Compound & Symmetry & System & Method & Theoretical electronic band gap [eV] \\
\hline
trigonal In$_5$AlP$_4$Sb$_2$ & P3m1 & - & r2SCANh & 0.18 \\
trigonal HfZr$_2$Se$_6$ & P$\bar{3}$1c & - & GLLB-SC & 1.09 \\
C13H10N4S5 & C2 & at 2 GPa & rVV10 & 0.39 \\
monoclinic Cd$_3$Zn$_4$SSe$_6$ & Cm & - & GGA-PBEsol & 0.80 \\
trigonal Ga$_3$AlSe$_3$S & P3m1 & +0.75% (0001) biaxial strain & rev-vdW-DF2 & 0.86 \\
tetragonal Rb$_4$HfSe$_4$ & I$\bar{4}$2m & +2.25% (001) biaxial strain & RS-DDH & 4.21 \\
4Hb-tantalum disulfide & - & uniaxial strain ∥ [1$\bar{1}$00]: +3%, transverse dimensions constant & rev-vdW-DF2 & 0.00 \\
hexagonal lutetium polonide (LuPo) & P6$_3$/mmc & - & HISS & 0.00 \\